{"formula": "bare InP(110)", "case": "surface In atom (bonded to 3 P, and to F of the adsorbate; 0.3 Å below the adsorbate-free surface's top heavy atom) beside reacted XeF2 (split into Xe (with no bond to the surface), F (on P) and F (on In)), coverage 0.68 per nm²", "xc": "r2SCAN on r2SCAN+rVV10 geometries", "remark": "other products may be lower", "Bader atomic charge q(In) in the electronic ground state [e]": 1.20, "atoms-in-molecules (AIM) charge on In with the core vacancy present and its charge counted [e]": 1.40}
{"formula": "cubic indium oxide", "case": "substitutional Zn impurity at the In site (Zn_In), charge -1, on the In site with 6 O at 2.18 Å, atom: In with 6 O at 2.14 to 2.24 Å, 3.3 Å from the defect", "xc": "r2SCAN", "ground-state q_Bader(In) [e]": 1.93, "defect-induced change in the Bader charge on indium [e]": -0.01}
{"formula": "IGZO", "sg": "No. 10", "case": "H–Li complex (H_i–Li_Zn), Ga/Zn row ordering, q = 0", "xc": "r2SCAN", "Bader partial charge q on one indium atom lying 3.2 Å from the defect center [e]": 1.92, "Bader partial charge q on one gallium atom lying 3.3 Å from the defect center [e]": 1.90, "Bader partial charge q on one oxygen atom lying 3.3 Å from the defect center [e]": -1.31, "Bader partial charge q on one oxygen atom lying 3.4 Å from the defect center [e]": -1.28, "Bader partial charge q on one gallium atom lying 3.5 Å from the defect center [e]": 1.93, "Bader partial charge q on one zinc atom lying 3.6 Å from the defect center [e]": 1.33}